DFT results

| Crystal | Symmetry | Functional | Cell volume per atom [A^3/atom] |
|---|---|---|---|
| triclinic Cu<sub>2</sub>LaLiO<sub>5</sub> | P-1 | r2SCAN+rVV10 | 12.7 |
| SnP2O6 | C2 | PBE | 27.3 |
| tetragonal Cr<sub>2</sub>Sc | I4<sub>1</sub>22 | r²SCAN | 18.0 |
| tetragonal CuMnSb | P4/nmm | PBE | 16.2 |
| tetragonal RuV<sub>7</sub> | P4/mmm | PBEsol | 12.9 |
| tetragonal B<sub>3</sub>CaFeSi | I4/mmm | r²SCAN | 12.6 |
| Ti2NbRu | P4/nmm | r²SCAN | 15.9 |
| K2BaCl4 | I-42d | PBE | 30.4 |